DFT results

first transition state in the aqueous cleavage of the Si-O bond of Si(OH)3-OGa(OH)2(H2O) (a cluster model of a silicate of Ga) by HF with H3O⁺, 3 further explicit waters, etchant at 1 mol/L, its parts already together, associative path; at this point: Si-F forms and H transfer; ωB97M-V/SMD//B3LYP-D4; Wiberg bond order between the central Si and the leaving O 0.76; IAO charge on the central Si atom 1.90 e; IAO charge on the leaving O -1.00 e; Wiberg bond order (WBO) of the forming silicon–fluorine bond 0.23
intermediate in the aqueous cleavage of the Si-O bond of Si(C2H5)(OH)2-OSiH3 (a cluster model of a low-k film or a silane's monolayer) by H3PO4, 3 further explicit waters, etchant at 1 mol/L, associative path; at this point: adduct; ωB97M-V/SMD//B3LYP-D4; Wiberg bond order between the central Si and the leaving O 0.70; IAO charge on the central Si atom 1.77 e; IAO charge on the leaving O -1.01 e
first intermediate in the aqueous cleavage of the Si-O bond of Si(CH3)(OH)2-OSiH3 (a cluster model of a low-k organosilicate) by two HF, 3 further explicit waters, etchant at 1 mol/L, its parts already together, associative path; at this point: adduct; ωB97M-V/SMD//B3LYP-D4; Wiberg bond order between the central Si and the leaving O 0.45; IAO charge on the central Si atom 1.82 e; IAO charge on the leaving O -0.96 e; Si-F Wiberg bond order (new bond) 0.48
the first transition state in the aqueous cleavage of the Si-O bond of Si(CH3)3-OSi(OH)3 (a cluster model of a silylated oxide or low-k film) by acetic acid, 3 further explicit waters, etchant at 1 mol/L, associative path; at this point: Si-O forms and 2 H transfers; ωB97M-V/SMD//B3LYP-D4; Wiberg bond order between the central Si and the leaving O 0.49; IAO charge on the central Si atom 1.49 e; IAO charge on the leaving O -1.00 e; Wiberg bond order (WBO) of the forming silicon–oxygen bond 0.23
third transition state in the aqueous cleavage of the Si-O bond of SiF3-OSiF3 (a cluster model of SiO2) by water, 3 further explicit waters, in pure water, associative path; at this point: Si-O breaks and H transfer; ωB97M-V/SMD//B3LYP-D4; Wiberg bond order between the central Si and the leaving O 0.22; IAO charge on the central Si atom 2.06 e; IAO charge on the leaving O -0.96 e
the fourth transition state in the aqueous cleavage of the Si-O bond of Si(OH)3-OB(OH)3⁻ (a cluster model of borosilicate glass) by HF with H3O⁺, 3 further explicit waters, etchant at 1 mol/L, its parts already together, associative path; at this point: H transfer; ωB97M-V/SMD//B3LYP-D4; Wiberg bond order between the central Si and the leaving O 0.41; IAO charge on the central Si atom 1.94 e; IAO charge on the leaving O -0.73 e
second intermediate in the aqueous cleavage of the Si-O bond of Si(OSiH3)2(OH)-OSiH3 (a cluster model of SiO2) by water (helped by NH4⁺), 3 further explicit waters, etchant at 1 mol/L, associative path; at this point: adduct; ωB97M-V/SMD//B3LYP-D4; Wiberg bond order between the central Si and the leaving O 0.33; IAO charge on the central Si atom 1.87 e; IAO charge on the leaving O -0.84 e
third transition state in the aqueous cleavage of the Si-O bond of Si(OSiH3)(OH)2-OSiH3 (a cluster model of SiO2) by two HF, 3 further explicit waters, etchant at 1 mol/L, its parts already together, associative path; at this point: Si-O breaks; ωB97M-V/SMD//B3LYP-D4; Wiberg bond order between the central Si and the leaving O 0.22; IAO charge on the central Si atom 1.95 e; IAO charge on the leaving O -0.88 e
the third transition state in the aqueous cleavage of the Si-O bond of Si(OH)2F-OSi(OH)3 (a cluster model of SiO2) by HF with H3O⁺, 3 further explicit waters, etchant at 1 mol/L, its parts already together, associative path; at this point: Si-O breaks; ωB97M-V/SMD//B3LYP-D4; Wiberg bond order between the central Si and the leaving O 0.10; IAO charge on the central Si atom 2.06 e; IAO charge on the leaving O -0.89 e
first intermediate in the aqueous cleavage of the Si-O bond of Si(OPO(OH)2)(OSiH3)2-OSiH3 (a cluster model of SiO2) by HF2⁻, 3 further explicit waters, etchant at 1 mol/L, associative path; at this point: adduct; ωB97M-V/SMD//B3LYP-D4; Wiberg bond order between the central Si and the leaving O 0.54; IAO charge on the central Si atom 1.90 e; IAO charge on the leaving O -0.99 e; Si-F Wiberg bond order (new bond) 0.47
intermediate for Si-O bond breaking in wet etching of SiO₂ by aqueous HF₂⁻ (cluster model Si(OH)₃-OSiH₃), no further explicit waters, etchant at 1 mol/L, associative path; at this point: adduct; ωB97M-V/SMD//B3LYP-D4; Wiberg bond order between the central Si and the leaving O 0.65; IAO charge on the central Si atom 1.91 e; IAO charge on the leaving O -1.03 e; Si-F Wiberg bond order (new bond) 0.46
second transition state in the aqueous cleavage of the Si-O bond of Si(OH)2F-OSi(OH)3 (a cluster model of SiO2) by HF with acetic acid, 3 further explicit waters, etchant at 1 mol/L, its parts already together, associative path; at this point: 2 H transfers; ωB97M-V/SMD//B3LYP-D4; Wiberg bond order between the central Si and the leaving O 0.46; IAO charge on the central Si atom 1.97 e; IAO charge on the leaving O -0.93 e
first transition state in the aqueous cleavage of the Si-O bond of Si(CH3)-O at a corner of the cage Si4O6, whose other corners bear H (a cluster model of a low-k organosilicate) by HF with H3O⁺, 3 further explicit waters, etchant at 1 mol/L, its parts already together, associative path; at this point: Si-F forms and 2 H transfers; ωB97M-V/SMD//B3LYP-D4; Wiberg bond order between the central Si and the leaving O 0.60; IAO charge on the central Si atom 1.78 e; IAO charge on the leaving O -1.03 e; Wiberg bond order (WBO) of the forming silicon–fluorine bond 0.23
the third transition state in the aqueous cleavage of the Si-O bond of Si(OSiH3)F2-OSiH3 (a cluster model of SiO2) by NH2O⁻, 3 further explicit waters, etchant at 1 mol/L, associative path; at this point: Si-O breaks; ωB97M-V/SMD//B3LYP-D4; Wiberg bond order between the central Si and the leaving O 0.10; IAO charge on the central Si atom 1.93 e; IAO charge on the leaving O -1.04 e
second transition state in the aqueous cleavage of the Si-O bond of Si(OH)3-OB(OH)2 (a cluster model of borosilicate glass) by HF with H3O⁺, 3 further explicit waters, etchant at 1 mol/L, its parts already together, associative path; at this point: Si-O breaks and 2 H transfers; ωB97M-V/SMD//B3LYP-D4; Wiberg bond order between the central Si and the leaving O 0.41; IAO charge on the central Si atom 1.95 e; IAO charge on the leaving O -0.77 e
the third transition state in the aqueous cleavage of the Si-O bond of SiF3-OSiH3 (a cluster model of SiO2) by H2F3⁻, 3 further explicit waters, etchant at 1 mol/L, associative path; at this point: H transfer; ωB97M-V/SMD//B3LYP-D4; Wiberg bond order between the central Si and the leaving O 0.45; IAO charge on the central Si atom 1.99 e; IAO charge on the leaving O -0.92 e
second intermediate in the aqueous cleavage of the Si-O bond of Si(CH3)(OH)2-OH (a cluster model of a low-k organosilicate) by HF, 3 further explicit waters, etchant at 1 mol/L, associative path; at this point: adduct; ωB97M-V/SMD//B3LYP-D4; Wiberg bond order between the central Si and the leaving O 0.70; IAO charge on the central Si atom 1.84 e; IAO charge on the leaving O -0.88 e; Si-F Wiberg bond order (new bond) 0.51
the first intermediate in the aqueous cleavage of the Si-O bond of Si(CH3)(OH)2-OSiH3 (a cluster model of a low-k organosilicate) by HF, 3 further explicit waters, etchant at 1 mol/L, associative path; at this point: adduct; ωB97M-V/SMD//B3LYP-D4; Wiberg bond order between the central Si and the leaving O 0.48; IAO charge on the central Si atom 1.81 e; IAO charge on the leaving O -0.99 e; Si-F Wiberg bond order (new bond) 0.46
fourth intermediate in the aqueous cleavage of the Si-O bond of Si(OH)F2-OSiH3 (a cluster model of SiO2) by F⁻, 6 further explicit waters, etchant at 1 mol/L, associative path; at this point: adduct; ωB97M-V/SMD//B3LYP-D4; Wiberg bond order between the central Si and the leaving O 0.33; IAO charge on the central Si atom 1.93 e; IAO charge on the leaving O -0.85 e
intermediate in the aqueous cleavage of the Si-O bond of Si(OSiH3)2(CH3)-OSiH3 (a cluster model of a low-k organosilicate) by water (helped by NH4⁺), 3 further explicit waters, etchant at 1 mol/L, associative path; at this point: adduct; ωB97M-V/SMD//B3LYP-D4; Wiberg bond order between the central Si and the leaving O 0.43; IAO charge on the central Si atom 1.76 e; IAO charge on the leaving O -0.96 e
second transition state of H₂SO₄-aided water attack on the SiO₂ model cluster Si(OSiH₃)F₂-OSiH₃ in aqueous solution (Si–O cleavage pathway), 3 further explicit waters, etchant at 1 mol/L, its parts already together, associative path; at this point: 2 H transfers; ωB97M-V/SMD//B3LYP-D4; Wiberg bond order between the central Si and the leaving O 0.50; IAO charge on the central Si atom 1.97 e; IAO charge on the leaving O -0.95 e
second intermediate in the aqueous cleavage of the Si-O bond of Si(OH)3-OB(OH)3⁻ (a cluster model of borosilicate glass) by HF with H3O⁺, 3 further explicit waters, etchant at 1 mol/L, its parts already together, associative path; at this point: adduct; ωB97M-V/SMD//B3LYP-D4; Wiberg bond order between the central Si and the leaving O 0.73; IAO charge on the central Si atom 1.92 e; IAO charge on the leaving O -0.90 e; Si-F Wiberg bond order (new bond) 0.49
intermediate in the aqueous cleavage of the Si-O bond of Si(OH)2F-OH by F⁻, 3 further explicit waters, etchant at 1 mol/L, associative path; at this point: adduct; ωB97M-V/SMD//B3LYP-D4; Wiberg bond order between the central Si and the leaving O 0.67; IAO charge on the central Si atom 1.95 e; IAO charge on the leaving O -0.89 e
first transition state in the aqueous cleavage of the Si-O bond of Si(OH)3-OHf(OH)3 (a cluster model of a silicate of Hf) by OH⁻, 3 further explicit waters, etchant at 1 mol/L, associative path; at this point: Si-O forms; ωB97M-V/SMD//B3LYP-D4; Wiberg bond order between the central Si and the leaving O 0.64; IAO charge on the central Si atom 1.91 e; IAO charge on the leaving O -0.84 e; Wiberg bond order (WBO) of the forming silicon–oxygen bond 0.22